Simulation summary

1. Sc4PTeSe2 (P2/m): DFT (r2SCAN) scandium 3d occupation number per atom 1.9, DOS-weighted average of E − E_F over occupied Sc 3d states -3.08 eV, phosphorus 3p occupation number per atom 4.1, DOS-weighted average of E − E_F over occupied P 3p states -3.67 eV, tellurium 5s occupation number per atom 1.7, DOS-weighted average of E − E_F over occupied Te 5s states -12.81 eV
2. La2MnFeO6 (C2/m): r2SCAN+U iron 3d occupation number per atom 5.6, mean energy of the filled iron 3d states measured from the valence band edge -6.66 eV, oxygen 2p occupation number per atom 5.0, mean energy of the filled oxygen 2p states measured from the valence band edge -3.60 eV
3. MnNbTe5 (Cmcm, no. 63): r2SCAN+rVV10 manganese 3d occupation number per atom 5.5, DOS-weighted average of E − E_F over occupied Mn 3d states -3.32 eV, niobium 4d occupation number per atom 4.3, DOS-weighted average of E − E_F over occupied Nb 4d states -2.74 eV, tellurium 5s occupation number per atom 1.9, DOS-weighted average of E − E_F over occupied Te 5s states -11.38 eV
4. HgZnNi2F8 (Cmmm, no. 65): r2SCAN+U fluorine 2p occupation number per atom 5.7, mean energy of the filled fluorine 2p states measured from the valence band edge -3.10 eV
5. VFe6Co (P4/mmm): DFT (r2SCAN) vanadium 3d occupation number per atom 3.9, DOS-weighted average of E − E_F over occupied V 3d states -2.53 eV, iron 3d occupation number per atom 6.8, DOS-weighted average of E − E_F over occupied Fe 3d states -2.61 eV, cobalt 3d occupation number per atom 7.7, DOS-weighted average of E − E_F over occupied Co 3d states -2.76 eV
6. Y4Zn2InAl (R-3m, no. 166): DFT (r2SCAN) yttrium 4d occupation number per atom 2.3, DOS-weighted average of E − E_F over occupied Y 4d states -1.82 eV, zinc 3d occupation number per atom 9.9, DOS-weighted average of E − E_F over occupied Zn 3d states -7.24 eV, indium 5s occupation number per atom 1.2, DOS-weighted average of E − E_F over occupied In 5s states -5.86 eV
7. CuCNH2S2 (P212121, no. 19): DFT (r2SCAN) copper 3d occupation number per atom 9.8, mean energy of the filled copper 3d states measured from the valence band edge -1.73 eV, carbon 2p occupation number per atom 2.1, mean energy of the filled carbon 2p states measured from the valence band edge -6.44 eV, nitrogen 2p occupation number per atom 3.9, mean energy of the filled nitrogen 2p states measured from the valence band edge -7.61 eV
8. Ca2LuBiO6 (P21/c, no. 14): DFT (r2SCAN) lutetium 5d occupation number per atom 1.3, mean energy of the filled lutetium 5d states measured from the valence band edge -2.28 eV, lutetium 4f occupation number per atom 14, mean energy of the filled lutetium 4f states measured from the valence band edge -1.32 eV, bismuth 6s occupation number per atom 1.0, mean energy of the filled bismuth 6s states measured from the valence band edge -8.33 eV
9. Na4BaP2 (R-3m): r2SCAN+rVV10 barium 5p occupation number per atom 6.0, mean energy of the filled barium 5p states measured from the valence band edge -13.14 eV, phosphorus 3p occupation number per atom 4.8, mean energy of the filled phosphorus 3p states measured from the valence band edge -0.88 eV
10. LaAc2ThBi4 (P2/m): r2SCAN+rVV10 thorium 6d occupation number per atom 2.6, thorium 5f occupation number per atom 0.5, DOS-weighted average of E − E_F over occupied Th 5f states -1.74 eV, bismuth 6s occupation number per atom 1.6, DOS-weighted average of E − E_F over occupied Bi 6s states -10.88 eV, bismuth 6p occupation number per atom 3.7
11. BaSr12 (I4/m, no. 87): DFT (r2SCAN) barium 5p occupation number per atom 6.0, DOS-weighted average of E − E_F over occupied Ba 5p states -14.75 eV
12. Ag5CoF8 (I-4): r2SCAN+U silver 4d occupation number per atom 9.8, mean energy of the filled silver 4d states measured from the valence band edge -1.50 eV, cobalt 3d occupation number per atom 7.1, mean energy of the filled cobalt 3d states measured from the valence band edge -2.62 eV, fluorine 2p occupation number per atom 5.7, mean energy of the filled fluorine 2p states measured from the valence band edge -3.84 eV
13. SrPd3Ga9 (C2/m, no. 12): DFT (r2SCAN) palladium 4d occupation number per atom 9.3, DOS-weighted average of E − E_F over occupied Pd 4d states -3.78 eV, gallium 4s occupation number per atom 1.1, DOS-weighted average of E − E_F over occupied Ga 4s states -6.38 eV, gallium 4p occupation number per atom 2.1, DOS-weighted average of E − E_F over occupied Ga 4p states -4.08 eV
14. TiCuGa (Imma, no. 74): DFT (r2SCAN) gallium 4p occupation number per atom 2.8, DOS-weighted average of E − E_F over occupied Ga 4p states -3.66 eV
15. Ta4GaAl (P4/mcc, no. 124): DFT (r2SCAN) tantalum 5d occupation number per atom 4.0, DOS-weighted average of E − E_F over occupied Ta 5d states -2.09 eV, gallium 4s occupation number per atom 1.0, DOS-weighted average of E − E_F over occupied Ga 4s states -7.67 eV, gallium 4p occupation number per atom 2.5, DOS-weighted average of E − E_F over occupied Ga 4p states -3.52 eV
16. Ca4Pt2Cu (R-3m, no. 166): DFT (r2SCAN) platinum 5d occupation number per atom 9.5, DOS-weighted average of E − E_F over occupied Pt 5d states -3.13 eV, copper 3d occupation number per atom 9.9, DOS-weighted average of E − E_F over occupied Cu 3d states -2.91 eV